Calculated properties

With HSE06 on r2SCAN+rVV10 geometries, we obtain for Y-doped, O-deficient Pca2_1 HfO2 with Y on 6.25% of cation sites and O vacancies on 1.56% (charge-compensating) plus 3.12% (uncompensated) of the O sites (stress-free, one quasi-random Hf30Y2O61 cell, uniform polarization reversal with oxygen crossing the cation planes, through Pbcm) (remark: not checked against measurements; an electronic state is unsure) a ferroelectric switching barrier of 191.9 meV per formula unit.

Calculations on w-Zn0.67Mg0.33O containing uncompensated V_O at 2.08% of the O sites (stress-free, one quasi-random Zn32Mg16O47 cell, uniform polarization reversal through the layered hexagonal structure) with HSE06 on r2SCAN+rVV10 geometries (remark: not checked against measurements) yield a ferroelectric switching barrier of 71.1 meV per formula unit.

With r2SCAN+rVV10, we obtain for w-GaN:La with La at 16.7% of cation sites (stress-free, one quasi-random Ga40La8N48 cell, uniform polarization reversal through the layered hexagonal structure) (remark: not checked against measurements) a ferroelectric switching barrier of 402.9 meV per formula unit, an energy offset of the reversed-polarization state from the starting state, without dopant migration of 10.0 meV per formula unit and a switched charge density along c divided by two (P_s) of 120.2 μC cm⁻².

With PBEsol, we obtain for w-Al0.75Sc0.25N:B with B at 8.33% of cation sites (stress-free, one quasi-random Al32Sc12B4N48 cell, uniform polarization reversal through the layered hexagonal structure) (remark: not checked against measurements) a ferroelectric switching barrier of 129.4 meV per formula unit and an energy offset of the reversed-polarization state from the starting state, without dopant migration of 5.7 meV per formula unit.

With r2SCAN, we obtain for w-AlN:In with In at 33.3% of cation sites ((0001) film at +2% biaxial strain, one quasi-random Al32In16N48 cell, lowest unconstrained path found for polarization reversal in 48 formula units) (remark: not checked against measurements) a ferroelectric switching barrier of 83.3 meV per formula unit.

With r2SCAN, we obtain for wurtzite Al0.75Sc0.25N with Lu on 8.33% of the cation sites (stress-free, one quasi-random Al32Sc12Lu4N48 cell, lowest unconstrained path found for polarization reversal in 48 formula units) (remark: not checked against measurements) a ferroelectric switching barrier of 64.9 meV per formula unit.

With PBEsol, we obtain for polar orthorhombic (Pca21) Hf0.5Zr0.5O2 with In on 3.12% of the cation sites and Ta on 3.12% of the cation sites (stress-free, one quasi-random Hf15Zr15InTaO64 cell, uniform polarization reversal with the polar and spacer layers swapping roles) (remark: not checked against measurements; another path to the same state is lower) a ferroelectric switching barrier of 86.3 meV per formula unit.

Calculations on polar orthorhombic (Pca21) ZrO2 with Ge on 12.5% of the cation sites, with the dopants clustered on neighbouring sites (stress-free, Zr28Ge4O64 cell, uniform polarization reversal through the tetragonal structure) with LDA (remark: not checked against measurements) yield a ferroelectric switching barrier of 25.1 meV per formula unit, an energy offset of the reversed-polarization state from the starting state, without dopant migration of -0.1 meV per formula unit and a switched charge density along c divided by two (P_s) of 40.6 μC cm⁻².